First-principles data

* RaNbO3 (space group Pm-3m): r²SCAN density 8.56 g/cm^3, decomposition energy (negative if stable) -14 meV/atom, atomization energy per atom 6.30 eV atom⁻¹, DOS(E_F) 0.26 per eV per atom
* Mg2BaSb2 (space group I4/mmm, tetragonal): r²SCAN density 4.60 g/cm^3, atomization energy per atom 3.04 eV atom⁻¹; vs experiment: Mg2BaSb2 (Al2CaSi2 type, P-3m1): density 4.47 g/cm³ (X-ray density)
* AlSbI (space group P-3m1, trigonal): rev-vdW-DF2 density 4.22 g/cm^3, decomposition energy (negative if stable) 45 meV/atom
* Bi3RhBa (space group I4mm, tetragonal): GGA-PBE density 9.31 g/cm^3, decomposition energy (negative if stable) 39 meV/atom, atomization energy per atom 3.48 eV atom⁻¹, DOS(E_F) 0.83 per eV per atom
* ZrPbLi2F8 (space group I-4, tetragonal): r²SCAN density 5.15 g/cm^3, decomposition energy (negative if stable) 11 meV/atom, atomization energy per atom 4.96 eV atom⁻¹
* Sr2N (space group P-3m1): GGA-PBEsol density 3.66 g/cm^3, DOS(E_F) 0.31 per eV per atom; vs experiment: Sr2N (R-3m): density 3.547 g/cm³ (X-ray)
* BiCaH (space group P4/nmm, tetragonal): r²SCAN density 5.67 g/cm^3, atomization energy per atom 2.76 eV atom⁻¹, DOS(E_F) 0.22 per eV per atom
* VTaH3 (space group P4/nmm, tetragonal): r²SCAN density 10.14 g/cm^3, decomposition energy (negative if stable) 90 meV/atom, atomization energy per atom 4.09 eV atom⁻¹, DOS(E_F) 0.38 per eV per atom
* BaAg3Sb2 (space group C2/m): r²SCAN density 7.46 g/cm^3, atomization energy per atom 3.02 eV atom⁻¹, DOS(E_F) 0.499 per eV per atom
* ThGaN (space group Cmcm, orthorhombic): r²SCAN density 8.36 g/cm^3, decomposition energy (negative if stable) -22 meV/atom, atomization energy per atom 5.81 eV atom⁻¹, DOS(E_F) 0.24 per eV per atom
* Al2SrAs2 (space group R-3m, rhombohedral): r²SCAN+rVV10 density 3.94 g/cm^3, decomposition energy (negative if stable) 47 meV/atom, atomization energy per atom 3.93 eV atom⁻¹
* HgKSb (space group P6_3/mmc, hexagonal): r²SCAN density 5.78 g/cm^3, decomposition energy (negative if stable) -56 meV/atom, atomization energy per atom 1.75 eV atom⁻¹, DOS(E_F) 0.03 per eV per atom
* In7Nb2C (space group R-3m, rhombohedral): r²SCAN density 7.60 g/cm^3, atomization energy per atom 3.89 eV atom⁻¹, DOS(E_F) 0.42 per eV per atom
* Bi2TlF7 (space group Cm, monoclinic): r²SCAN density 7.58 g/cm^3, decomposition energy (negative if stable) 47 meV/atom, atomization energy per atom 3.72 eV atom⁻¹
* CaCoSi (space group P4/nmm): r²SCAN+rVV10 density 3.75 g/cm^3, decomposition energy (negative if stable) 19 meV/atom, atomization energy per atom 4.48 eV atom⁻¹, DOS(E_F) 0.48 per eV per atom
* SbSeS (space group P3m1, trigonal): r²SCAN density 4.91 g/cm^3, atomization energy per atom 2.82 eV atom⁻¹, DOS(E_F) 0.581 per eV per atom
* TbOBr (space group R-3m, rhombohedral): r²SCAN+rVV10 density 6.72 g/cm^3, decomposition energy (negative if stable) 30 meV/atom
* ordered Ta0.5Nb0.5SeCl (space group P3m1, trigonal): r²SCAN+D4 density 6.55 g/cm^3
* RuY3I3 (space group P2_1/m, monoclinic): r²SCAN+rVV10 density 5.63 g/cm^3, decomposition energy (negative if stable) -10 meV/atom, atomization energy per atom 4.58 eV atom⁻¹, DOS(E_F) 0.27 per eV per atom
* Rb2PoO3 (space group P2_1/c, monoclinic): r²SCAN density 5.39 g/cm^3, decomposition energy (negative if stable) -130 meV/atom, atomization energy per atom 3.48 eV atom⁻¹
* ScNa3Br6 (space group C2, monoclinic): r²SCAN+rVV10 density 3.44 g/cm^3, decomposition energy (negative if stable) 14 meV/atom, atomization energy per atom 3.50 eV atom⁻¹
* Ba3Mg3CuHg2 (space group P-62m): GGA-PBEsol density 5.83 g/cm^3, DOS(E_F) 0.74 per eV per atom
* NbS2ICl (space group Cm, monoclinic): r²SCAN+rVV10 density 4.37 g/cm^3, decomposition energy (negative if stable) 148 meV/atom, atomization energy per atom 4.02 eV atom⁻¹
* La2ThO4F2 (space group P-3m1): r²SCAN density 7.28 g/cm^3, decomposition energy (negative if stable) 6 meV/atom, atomization energy per atom 7.16 eV atom⁻¹
* Be3Pd2Y (space group Amm2, orthorhombic): r²SCAN density 6.52 g/cm^3, atomization energy per atom 4.46 eV atom⁻¹, DOS(E_F) 0.464 per eV per atom
* C3N4 (space group I-42m, tetragonal): r²SCAN density 3.70 g/cm^3, decomposition energy (negative if stable) 577 meV/atom, atomization energy per atom 5.43 eV atom⁻¹; vs experiment: C3N4 (cubic (c-C3N4), primitive): density 2.62 g/cm³ (X-ray density, recovered to ambient, X-ray diffraction)
* ordered Mg0.75Hg0.25 (space group P6_3/mmc, hexagonal): r²SCAN+rVV10 density 5.30 g/cm^3, decomposition energy (negative if stable) 30 meV/atom, atomization energy per atom 1.70 eV atom⁻¹, DOS(E_F) 0.25 per eV per atom
* SnBrF (space group Pnma): r²SCAN+rVV10 density 4.97 g/cm^3, decomposition energy (negative if stable) -2 meV/atom, atomization energy per atom 3.60 eV atom⁻¹
* In4Pt4Mg (space group R-3m, rhombohedral): GGA-PBE density 12.12 g/cm^3, decomposition energy (negative if stable) 44 meV/atom, atomization energy per atom 4.18 eV atom⁻¹, DOS(E_F) 0.39 per eV per atom
* Mg2Th (space group P6_3/mmc, hexagonal): r²SCAN density 5.94 g/cm^3, decomposition energy (negative if stable) 8 meV/atom, atomization energy per atom 3.12 eV atom⁻¹, DOS(E_F) 0.87 per eV per atom
* Ag2OsSc2 (space group I4/mmm, tetragonal): GGA-PBEsol density 9.55 g/cm^3, DOS(E_F) 0.50 per eV per atom
* PbPd2Mg9 (space group P4/mmm, tetragonal): r²SCAN density 4.30 g/cm^3, decomposition energy (negative if stable) 55 meV/atom, atomization energy per atom 2.47 eV atom⁻¹, DOS(E_F) 0.33 per eV per atom